{"formula": "triclinic Mn2CrO5", "sg": "P-1", "xc": "hybrid DFT (HSE06)", "V/N [Å³/atom]": 10}
{"formula": "Ti6AuSn", "sg": "Pm-3", "xc": "DFT (r2SCAN)", "E_f [eV atom⁻¹]": -0.4}
{"formula": "monoclinic CoNiSi2", "sg": "P2_1/m", "xc": "DFT (r2SCAN)", "density ρ [g/cm3]": 6.16, "energy above the lowest-energy combination of other phases [meV/atom]": 30, "cohesive energy per atom [eV atom⁻¹]": 5.13, "electronic DOS g(EF) [per eV per atom]": 0.33}
{"formula": "monoclinic Cu2ZnSiTe3S", "sg": "Cm", "case": "Cr_Si center", "xc": "the study of a defect (r²SCAN, against HSE06's band edges)", "defect formation energy at mid-gap under the most favorable growth conditions [eV]": 0.93, "defect formation energy at mid-gap on the lowest-energy site under the most favorable growth conditions [eV]": 0.93}